We ran DFT-r2SCAN on Pca2₁ ZrO2 with 12.5% Ce on the cation sites (relaxed lattice parameters and positions (zero stress), one Zr28Ce4O64 SQS, no configurational averaging) (remark: not checked against measurements) and found that its mean optical permittivity is 5.29.

We ran HSE06 on r²SCAN+rVV10 geometries on Pca2₁ ZrO2 with 3.12% Be on cation sites, compensated by vacancies on 1.56% of O sites ((001) film, equibiaxial strain +2%, one SQS realization, cell contents Zr31BeO63) (remark: not checked against measurements) and found that its calculated band gap (counting any defect levels) is 5.15 eV.

We ran r²SCAN+rVV10 on the reaction MoOF4 → MoOF3* + F* on a-Si3N4 with 4.3 NH2/nm² and 4.3 NH/nm² (cell footprint 1.16 nm²) (remark: one patch of a glass that a learned potential made; the slab has a lower form) and found that its F-Si distance at the transition state (a bond that the reaction forms) is 1.83 Å, its Si-N distance at the transition state (a bond that the reaction breaks) is 2.27 Å and its lower bound on the transition state's imaginary frequency is 175 cm-1.

We ran r²SCAN+rVV10 on a slab model of the orthorhombic Pca21 HfO2 (011) surface (free-standing, 8 cation layers) (ε_biaxial = +1.5%, bare slab, polar axis ∥ [001]) (remark: not checked against measurements; it may have no barrier to the lower form; only metastable) and found that its effective coordination number in cation layer 1 (counted from the polarization's positive face) is 5.3, its effective coordination number in cation layer 2 (counted from the polarization's positive face) is 6.6, its effective coordination number in cation layer 3 (counted from the polarization's positive face) is 6.0, its effective coordination number in cation layer 4 (counted from the polarization's positive face) is 6.1, its effective coordination number in cation layer 5 (counted from the polarization's positive face) is 6.5 and its effective coordination number in cation layer 6 (counted from the polarization's positive face) is 6.7.